Calculated properties

ωB97M-V/SMD//B3LYP-D4 predicts that the aqueous-phase scission of the Si-C linkage by H3PO4 in the Si(OH)F2-CH3 cluster representing a low-κ SiCOH dielectric (3 further explicit waters, etchant at 1 mol/L, associative path) (remark: this method missed its lab check) has an electronic energy of the reactant complex relative to the separated reactants of -37.2 kJ/mol, an electronic energy of the first transition state relative to the separated reactants (Si-O forms) of -15.6 kJ/mol, an electronic energy of the intermediate relative to the separated reactants (adduct) of -22.5 kJ/mol, an electronic energy of the second transition state relative to the separated reactants (Si-C breaks and 2 H transfers) of 99.9 kJ/mol and an electronic energy of the product complex relative to the separated reactants of -103.1 kJ/mol. ωB97M-V/SMD//B3LYP-D4 predicts that the silicon nitride wet-etch step in which H2O cleaves the Si-N bond of the model cluster SiF3-N(SiH3)2 in aqueous solution (2 further explicit waters, in pure water, associative path) (remark: this method missed its lab check) has an electronic energy of the reactant complex relative to the separated reactants of -25.7 kJ/mol, an electronic energy of the first transition state relative to the separated reactants (Si-O forms) of -25.5 kJ/mol, an electronic energy of the first intermediate relative to the separated reactants (adduct) of -50.4 kJ/mol, an electronic energy of the second transition state relative to the separated reactants (Si-O forms) of -20.8 kJ/mol, an electronic energy of the second intermediate relative to the separated reactants (adduct) of -39.7 kJ/mol and an electronic energy of the third transition state relative to the separated reactants (Si-O breaks and H transfer) of -21.7 kJ/mol. ωB97M-V/SMD//B3LYP-D4 gives the cleavage of the Ti-O bond in TiF3-OSi(OH)3 (a model cluster for Ti silicate) by aqueous HF (3 further explicit waters, etchant at 1 mol/L, a path on which the metal first binds the new group) (remark: this method missed its lab check; includes the metal's uptake of water; the metal may hold too few waters; forms with a further bridge, which can be much lower, were left out) an electronic energy of the reactant complex relative to the separated reactants of -102.3 kJ/mol, an electronic energy of the first transition state relative to the separated reactants (Ti-F forms and H transfer) of -71.4 kJ/mol, an electronic energy of the first intermediate relative to the separated reactants (with the bond whole and a new group other than water on the metal) of -113.7 kJ/mol, an electronic energy of the second transition state relative to the separated reactants (H transfer) of -105.0 kJ/mol, an electronic energy of the second intermediate relative to the separated reactants (with the bond whole and a new group other than water on the metal) of -117.6 kJ/mol and an electronic energy of the third transition state relative to the separated reactants (Ti-O breaks) of -81.2 kJ/mol. ωB97M-V/SMD//B3LYP-D4 predicts that the In(OH)2(H2O)-PH2 + H2O2 reaction in water (In–P bond oxidation, cluster model of InP) (no further explicit waters, etchant at 1 mol/L, multistep oxidation) (remark: this method missed its lab check; includes the metal's uptake of water; the metal may hold too few waters) has an electronic energy of the reactant complex relative to the separated reactants of -53.0 kJ/mol, an electronic energy of the first transition state relative to the separated reactants (2 H transfers) of 77.9 kJ/mol, an electronic energy of the first intermediate relative to the separated reactants (with the bond whole and no new group other than water on the metal) of 2.5 kJ/mol, an electronic energy of the second transition state relative to the separated reactants (In-O forms and H transfer) of 42.8 kJ/mol, an electronic energy of the second intermediate relative to the separated reactants (with the bond whole and a new group other than water on the metal) of 0.8 kJ/mol and an electronic energy of the product complex relative to the separated reactants of -357.6 kJ/mol. ωB97M-V/SMD//B3LYP-D4 predicts that the reaction of the F⁻ anion with Si(OH)2F–OSi(OH)3 (model compound for SiO2) that cleaves the Si–O linkage in water (no further explicit waters, etchant at 1 mol/L, associative path) (remark: this method missed its lab check; with so few waters the separated reactants lie too high, so the etchant seems too reactive) has an electronic energy of the reactant complex relative to the separated reactants of -99.4 kJ/mol, an electronic energy of the first transition state relative to the separated reactants (Si-F forms) of -94.1 kJ/mol, an electronic energy of the intermediate relative to the separated reactants (adduct) of -121.1 kJ/mol, an electronic energy of the second transition state relative to the separated reactants (Si-O breaks and H transfer) of -51.3 kJ/mol and an electronic energy of the product complex relative to the separated reactants of -79.0 kJ/mol. ωB97M-V/SMD//B3LYP-D4 predicts that Si–Si bond breaking by HF attack on SiF3-SiH2F in water (cluster model for Si) (3 further explicit waters, etchant at 1 mol/L, associative path) (remark: this method missed its lab check) has an electronic energy of the reactant complex relative to the separated reactants of -48.5 kJ/mol, an electronic energy of the first transition state relative to the separated reactants (Si-F forms, Si-O forms and H transfer) of -25.8 kJ/mol, an electronic energy of the intermediate relative to the separated reactants (adduct) of -47.8 kJ/mol, an electronic energy of the second transition state relative to the separated reactants (Si-Si breaks and H transfer) of 31.2 kJ/mol and an electronic energy of the product complex relative to the separated reactants of -190.0 kJ/mol. ωB97M-V/SMD//B3LYP-D4 predicts that Si-O bond breaking by HF2⁻(aq) in SiO2 modeled as a SiF3-OSi(OH)3 cluster (1 further explicit water, etchant at 1 mol/L, associative path) (remark: this method missed its lab check; with so few waters the separated reactants lie too high, so the etchant seems too reactive) has an electronic energy of the reactant complex relative to the separated reactants of -58.6 kJ/mol, an electronic energy of the first transition state relative to the separated reactants (Si-F forms) of -61.2 kJ/mol, an electronic energy of the first intermediate relative to the separated reactants (adduct) of -99.6 kJ/mol, an electronic energy of the second transition state relative to the separated reactants (Si-F forms and H transfer) of -74.3 kJ/mol, an electronic energy of the second intermediate relative to the separated reactants (adduct) of -93.6 kJ/mol and an electronic energy of the third transition state relative to the separated reactants (H transfer) of -77.6 kJ/mol. ωB97M-V/SMD//B3LYP-D4 predicts that the cleavage of the Si–H bond in the Si(SiH3)3–H cluster model of silicon by F⁻ in aqueous solution (2 further explicit waters, etchant at 1 mol/L, associative path) (remark: this method missed its lab check) has an electronic energy of the reactant complex relative to the separated reactants of -30.2 kJ/mol, an electronic energy of the first transition state relative to the separated reactants (Si-F forms) of -5.9 kJ/mol, an electronic energy of the intermediate relative to the separated reactants (adduct) of -14.3 kJ/mol, an electronic energy of the second transition state relative to the separated reactants (Si-H breaks and H transfer) of 63.6 kJ/mol and an electronic energy of the product complex relative to the separated reactants of -46.4 kJ/mol. ωB97M-V/SMD//B3LYP-D4 predicts that the aqueous oxidation of the SiHF-Si back bond at an edge site of an H-capped Si10 cluster modelling silicon (100), by H2O2 with NH3 (3 further explicit waters, etchant at 1 mol/L, its parts already together, multistep oxidation) (remark: this method missed its lab check) has an electronic energy of the reactant complex relative to the separated reactants of -37.2 kJ/mol, an electronic energy of the first transition state relative to the separated reactants (Si-O forms and H transfer) of -35.4 kJ/mol, an electronic energy of the intermediate relative to the separated reactants (adduct) of -78.3 kJ/mol, an electronic energy of the second transition state relative to the separated reactants (Si-O forms, Si-Si breaks, O-O breaks and H transfer) of -39.1 kJ/mol and an electronic energy of the product complex relative to the separated reactants of -576.4 kJ/mol. ωB97M-V/SMD//B3LYP-D4 predicts that Si–Br bond cleavage by F⁻ in Si(SiH3)3–Br (a cluster model of halogen-etched silicon) in aqueous solution (1 further explicit water, etchant at 1 mol/L, associative path) (remark: this method missed its lab check; with so few waters the separated reactants lie too high, so the etchant seems too reactive) has an electronic energy of the reactant complex relative to the separated reactants of -26.1 kJ/mol, an electronic energy of the intermediate relative to the separated reactants (adduct) of -128.0 kJ/mol and an electronic energy of the product complex relative to the separated reactants of -131.7 kJ/mol. ωB97M-V/SMD//B3LYP-D4 predicts that the aqueous cleavage of the Si-N bond of SiCl(OH)2-NHSiH3 (a cluster model of nitride with leftover Cl) by HO2⁻ (keeping its O-O bond) (3 further explicit waters, etchant at 1 mol/L, associative path) (remark: this method missed its lab check) has an electronic energy of the reactant complex relative to the separated reactants of -86.6 kJ/mol, an electronic energy of the first transition state relative to the separated reactants (Si-O forms) of -51.6 kJ/mol, an electronic energy of the first intermediate relative to the separated reactants (adduct) of -107.0 kJ/mol, an electronic energy of the second transition state relative to the separated reactants (H transfer) of -37.2 kJ/mol, an electronic energy of the second intermediate relative to the separated reactants (adduct) of -72.1 kJ/mol and an electronic energy of the third transition state relative to the separated reactants (H transfer) of -47.4 kJ/mol. ωB97M-V/SMD//B3LYP-D4 predicts that the Ge–H bond of GeH(SiH3)2–H, a SiGe cluster model, cleaved by acid hydrolysis with H3O⁺ in water (3 further explicit waters, etchant at 1 mol/L, direct path with no adduct) (remark: this method missed its lab check) has an electronic energy of the reactant complex relative to the separated reactants of -21.3 kJ/mol, an electronic energy of the transition state relative to the separated reactants (Ge-O forms, Ge-H breaks and 2 H transfers) of 92.7 kJ/mol and an electronic energy of the product complex relative to the separated reactants of 0.8 kJ/mol. ωB97M-V/SMD//B3LYP-D4 predicts that Ge-H scission in the SiGe cluster model GeH(SiH3)2-H by H2O, assisted by NH3, in water (3 further explicit waters, etchant at 1 mol/L, direct path with no adduct) (remark: this method missed its lab check) has an electronic energy of the reactant complex relative to the separated reactants of -23.1 kJ/mol, an electronic energy of the transition state relative to the separated reactants (Ge-O forms, Ge-H breaks and H transfer) of 104.7 kJ/mol and an electronic energy of the product complex relative to the separated reactants of 2.2 kJ/mol. ωB97M-V/SMD//B3LYP-D4 gives Si–Si bond cleavage by water in the Si cluster model Si(SiH3)F2-SiH3 in the aqueous phase (1 further explicit water, in pure water, direct path with no adduct) (remark: this method missed its lab check) an electronic energy of the reactant complex relative to the separated reactants of -26.9 kJ/mol, an electronic energy of the transition state relative to the separated reactants (Si-O forms, Si-Si breaks and H transfer) of 67.4 kJ/mol and an electronic energy of the product complex relative to the separated reactants of -139.6 kJ/mol. ωB97M-V/SMD//B3LYP-D4 predicts that the H3PO4-aided breaking of the Si-Si bond by H2O under aqueous conditions in silicon modeled as the cluster SiF3-SiH3 (3 further explicit waters, etchant at 1 mol/L, associative path) (remark: this method missed its lab check) has an electronic energy of the reactant complex relative to the separated reactants of -37.9 kJ/mol, an electronic energy of the first transition state relative to the separated reactants (Si-O forms and 2 H transfers) of -0.4 kJ/mol, an electronic energy of the intermediate relative to the separated reactants (adduct) of -32.4 kJ/mol, an electronic energy of the second transition state relative to the separated reactants (Si-Si breaks and 2 H transfers) of 59.9 kJ/mol and an electronic energy of the product complex relative to the separated reactants of -143.0 kJ/mol. ωB97M-V/SMD//B3LYP-D4 predicts that the aqueous cleavage of the Si-O bond of SiF3-OTi(OH)3 (a cluster model of a silicate of Ti) by OH⁻ (3 further explicit waters, etchant at 1 mol/L, associative path) (remark: this method missed its lab check; includes the metal's uptake of water; the metal may hold too few waters; forms with a further bridge, which can be much lower, were left out) has an electronic energy of the reactant complex relative to the separated reactants of -132.4 kJ/mol, an electronic energy of the first transition state relative to the separated reactants (Si-O forms and H transfer) of -106.7 kJ/mol, an electronic energy of the first intermediate relative to the separated reactants (adduct) of -166.2 kJ/mol, an electronic energy of the second transition state relative to the separated reactants (Si-O forms) of -132.3 kJ/mol, an electronic energy of the second intermediate relative to the separated reactants (adduct) of -141.1 kJ/mol and an electronic energy of the third transition state relative to the separated reactants (H transfer) of -138.1 kJ/mol.